DFT results

RbKAgSb (rubidium potassium silver antimonide) (P6̄m2) / B1WC / calculated direct gap E_g,dir: 0.411 eV
CClF3 (Cmc21), at 4 GPa / HSE06+D3 / calculated direct gap E_g,dir: 8.807 eV